DFT results

Pd₂NiAu (R-3m), (11-20) facet, slab thickness = 4.1 Å
functional: AM05
remark: doubtful: it includes the strain energy of another functional's geometry
surface energy per unit area: 1.93 J/m2

Cs₂InBiI₆ (R-3), (10-10) facet, slab thickness = 10.2 Å
functional: PBEsol+D3
remark: doubtful: it includes the strain energy of another functional's geometry
surface energy per unit area: 0.22 J/m2

Mn₃IrSi (P2₁3), (001) facet, slab thickness = 12.5 Å
functional: GAM
remark: doubtful: it includes the strain energy of another functional's geometry
surface energy per unit area: 2.24 J/m2

ZrNiGe (P4/nmm), (100) facet, slab thickness = 13.3 Å
functional: HSEsol
remark: doubtful: it includes the strain energy of another functional's geometry
surface energy per unit area: 2.45 J/m2

Ta₄Nb₃ (R-3m), (0001) facet, slab thickness = 6.6 Å
functional: DFT (PBEsol)
surface energy per unit area: 2.92 J/m2

BaIr₂As₂ (I4/mmm), (100) facet, slab thickness = 8.1 Å
functional: r²SCAN+rVV10+SOC
remark: doubtful: it includes the strain energy of another functional's geometry
surface energy per unit area: 1.06 J/m2

CaCu₂Al₂ (I4/mmm), (100) facet, slab thickness = 4.1 Å
functional: HISS
remark: doubtful: it includes the strain energy of another functional's geometry
surface energy per unit area: 1.11 J/m2

iridium (Ir) (P6₃/mmc), (0001) facet, slab thickness = 6.6 Å
functional: r2SCAN meta-GGA
surface energy per unit area: 2.58 J/m2

Sc₃BiTe₂ (Immm), (001) facet, slab thickness = 6.2 Å
functional: DFT (PBEsol)
surface energy per unit area: 0.82 J/m2

PdAuIn₂ (P4/mmm), (110) facet, slab thickness = 7.0 Å
functional: DFT (PBEsol)
surface energy per unit area: 0.70 J/m2

RbNbCl₆ (R-3m), (11-20) facet, slab thickness = 4.8 Å
functional: r2SCAN meta-GGA
surface energy per unit area: 0.05 J/m2

Mg₂Ir₃Zn₃ (Amm2), (010) facet, slab thickness = 11.8 Å
functional: SCAN+rVV10
remark: doubtful: it includes the strain energy of another functional's geometry
surface energy per unit area: 1.77 J/m2

Ag₄Al₅ (I4/mmm), (100) facet, slab thickness = 12.8 Å
functional: EAM (force field)
surface energy per unit area: 1.12 J/m2

Mg₂Pb₃S₃Se₂ (R-3m), (11-20) facet, slab thickness = 4.0 Å
functional: PET-MAD-S 1.6 (machine-learned potential)
surface energy per unit area: 0.23 J/m2

Ga₂Al₃As₃Sb₂ (Imm2), (100) facet, slab thickness = 6.2 Å
functional: MS-B86bl
remark: doubtful: it includes the strain energy of another functional's geometry
surface energy per unit area: 0.63 J/m2

ordered Mg₀.₇₅Zn₀.₂₅O (Imm2), (100) facet, slab thickness = 8.7 Å
functional: SevenNet-l3i5 (machine-learned potential)
surface energy per unit area: 1.10 J/m2